{"compound": "P63/mmc Zr(10-11) on F-43m LuNiSb(110)", "method": "r2SCAN+rVV10", "remark": "this method failed a lab check: work of separation", "work of separation [J/m²]": 2.83}
{"compound": "InₓAl₁₋ₓAs (x = 0.4375)/InₓGa₁₋ₓAs (x = 0.5625) heterojunction on InP(001)", "method": "HSE06 + SOC", "electron barrier from the first layer into the second [eV]": -0.624, "hole barrier from the first layer into the second [eV]": -0.303, "calculated first layer's gap [eV]": 1.528, "calculated second layer's gap [eV]": 0.601}